Calculated properties

A (101) slab of Ni2O(PO4) (Pnma) was studied in r2SCAN meta-GGA, where its surface energy γ equals 1.13 J/m^2.
The (10-10) surface of La3CuGeSe7 (P63) was studied in r2SCAN+rVV10, where its surface energy γ equals 0.72 J/m^2.
Within r2SCAN meta-GGA, a (10-10) slab of Zr2Fe3Si (P63/mmc) is found to have a surface energy γ of 2.39 J/m^2.
A (100) slab of AgZn2O(BO3) (P21/c) was studied in r2SCAN meta-GGA (remark: perhaps lowered by a distortion), where its surface energy γ equals 0.78 J/m^2.
A (02-3) slab of Y8BiSc7O24 (P-1) was studied in r2SCAN meta-GGA, where its surface energy γ equals 1.19 J/m^2.
A (100) slab of ScNiP (Pnma) (non-spin-polarized) was studied in r2SCAN meta-GGA, where its surface energy γ equals 2.00 J/m^2.
The (11-20) surface of HfSe (P-6m2) was studied in r2SCAN meta-GGA, where its surface energy γ equals 1.61 J/m^2.
Within r2SCAN meta-GGA, a (110) slab of wurtz-stannite Cu2CdSiSe4 is found to have a surface energy γ of 0.25 J/m^2.
A (012) slab of monoclinic SrNb2O6 was studied in r2SCAN meta-GGA, where its surface energy γ equals 0.84 J/m^2.
Within r2SCAN meta-GGA, a (010) slab of ZnAlON (Pca21) is found to have a surface energy γ of 1.13 J/m^2.
A (201) slab of BaPr2CuO5 (P4/mbm) was studied in r2SCAN+rVV10, where its surface energy γ equals 1.41 J/m^2.
A (120) slab of KAg2NbSe4 (Ama2) was studied in r2SCAN+rVV10, where its surface energy γ equals 0.19 J/m^2.